SrMg₂N₂ (P3̄m1) by r2SCAN meta-GGA → hole mass (harmonic mean over directions) 0.548 m_e
ScInN₂ (R3m), at 10 GPa by r2SCAN+rVV10 → hole mass (harmonic mean over directions) 0.950 m_e
MgZnSe₂ (P6₃mc) by DFT (PBE) → hole mass (harmonic mean over directions) 0.351 m_e
c-BN, +1% biaxial strain in the (111) plane, other dimensions held by non-SCC DFTB (tight binding) → hole mass (harmonic mean over directions) 0.641 m_e, energy relative to the unstrained cell 2.806 meV/atom, mean in-plane stress, positive in tension 6.880 GPa
NaNCO (R3m), +1.5% biaxial strain in the (0001) plane, other dimensions held by r2SCAN meta-GGA → hole mass (harmonic mean over directions) 2.424 m_e, energy relative to the unstrained cell 0.706 meV/atom, mean in-plane stress, positive in tension 0.802 GPa
InAlP₂ (P3m1), +1.6% biaxial strain in the (0001) plane by PBE+SOC → hole mass (harmonic mean over directions) 0.339 m_e
wurtzite SiGe (P63mc) by DFT (PBE) → hole mass (harmonic mean over directions) 0.171 m_e
rock-salt SrO, +1% biaxial strain in the (111) plane by PBEsol+D3 → hole mass (harmonic mean over directions) 0.797 m_e, energy relative to the unstrained cell 1.966 meV/atom, mean in-plane stress, positive in tension 1.876 GPa